Computed values

r2SCAN+rVV10 gives the reaction Zn-O + CH3OH → Zn-OCH3 + H-O of one molecule with one Zn-O bond in amorphous Zn2SiO4 (at one 1.94 Å bond picked for a low transition state, with the attacked Zn bonded to 4 O, and the leaving O to 1 Si and 2 Zn at angles of 91° and 164° to the bond, with the molecule beside it, before it reacts) (remark: a learned potential made the glass; other bonds change too) a net atomic charge on the attacked Zn (Bader) of 1.39 e, a net Bader charge on the departing O of -1.49 e, a Bader charge of the oxygen from the molecule of -1.20 e and a transferred-H Bader charge of 0.66 e.

r2SCAN+rVV10 gives the reaction Zn-O + CH3OH → Zn-OCH3 + H-O of one molecule with one Zn-O bond in InGaZnO₄ glass (at one 1.97 Å bond picked for a low transition state, with the attacked Zn bonded to 4 O, and the leaving O to 2 Zn and 2 In at angles of 84°, 113° and 166° to the bond, with the molecule beside it, before it reacts) (remark: a learned potential made the glass; other bonds change too) a net atomic charge on the attacked Zn (Bader) of 1.30 e, a net Bader charge on the departing O of -1.30 e, a Bader charge of the oxygen from the molecule of -1.26 e and a transferred-H Bader charge of 0.65 e.

r2SCAN+rVV10 predicts that the reaction Zn-O + HCl → Zn-Cl + H-O of one molecule with one Zn-O bond in ZnSnO₃ glass (reacting Zn–O bond of 2.01 Å, one selected for a low-lying TS, attacked Zn 4-fold coordinated by O, leaving O with 2 Sn and 1 Zn neighbours at 98° and 132° to the bond, product state) (remark: a learned potential made the glass; other bonds change too; the molecule falls apart with no barrier) has a net atomic charge on the attacked Zn (Bader) of 1.32 e, a net Bader charge on the departing O of -1.30 e, a Bader charge of the chlorine from the molecule of -0.66 e and a transferred-H Bader charge of 0.61 e.